Calculated properties

Compound, Symmetry, Functional, Theoretical band gap [eV], experiment
Ca2BeH6, "Fm-3m, #225", DFT-HSE06, 2.12, -
β-TaON, P21/c, DD-r2SCANH with spin-orbit coupling, 3.22, band gap = 2.4 eV
alpha-SnS, Pnma, DFT-r2SCAN, 1.17, "band gap = 1.08 eV (orthorhombic, single crystal, 300 K, indirect, optical absorption)"
ScBe3AlC3, "R3m, #160", DFT-HSE06, 0.83, -
KLa3P2Te2, "R-3m, #166", DFT-HSE06, 0.73, -
CuAl4Sb3Te2, "C2, #5", DFT-PBE, 0.93, -
Na2SnS3, "C2/m, #12", DFT-HSE06, 2.60, -
potassium dihydrogen vanadate (KVO2(OH)2), "Fdd2, #43", DFT-r2SCAN, 4.09, -